DFT results

- GaAl<sub>2</sub>GeSiAs<sub>3</sub> (space group R3m, no. 160): DFT-r2SCAN magnetic moment per atom 0.00 μ_B/atom
- Ni3P (space group I4/m): DFT-r2SCAN magnetic moment per atom 0.00 μ_B/atom
- Os<sub>3</sub>As<sub>2</sub>S<sub>4</sub> (space group P2<sub>1</sub>/c, no. 14): DFT-r2SCAN magnetic moment per atom 0.00 μ_B/atom
- Ca3Lu2O6 (space group C2/m): DFT-r2SCAN magnetic moment per atom 0.00 μ_B/atom
- Mg<sub>2</sub>TeSe (space group I-42d, no. 122): DFT-r2SCAN magnetic moment per atom 0.00 μ_B/atom
- KLi<sub>9</sub>Ba<sub>17</sub>Sc<sub>9</sub>Ge<sub>12</sub>Si<sub>6</sub> (space group Pmm2, no. 25): r²SCAN+rVV10 magnetic moment per atom 0.00 μ_B/atom
- 2H-VSe<sub>2</sub> (space group P6<sub>3</sub>/mmc, no. 194): r²SCAN+rVV10 magnetic moment per atom 0.00 μ_B/atom
- lizardite (Mg<sub>3</sub>Si<sub>2</sub>O<sub>5</sub>(OH)<sub>4</sub>) (space group P31m, no. 157): DFT-HSE06 magnetic moment per atom 0.00 μ_B/atom
- Zr<sub>2</sub>Ge<sub>2</sub>SbTe (space group P4mm, no. 99): DFT-r2SCAN magnetic moment per atom 0.00 μ_B/atom
- AgCuMgSiTe<sub>3</sub>Se (space group Pc, no. 7): r²SCAN+rVV10 magnetic moment per atom 0.00 μ_B/atom
- Ba2Sc4Pt3Sb4S2 (space group P-4m2): DFT-r2SCAN magnetic moment per atom 0.00 μ_B/atom
- Mg2V4B9 (space group P-3m1): DFT-r2SCAN magnetic moment per atom 0.00 μ_B/atom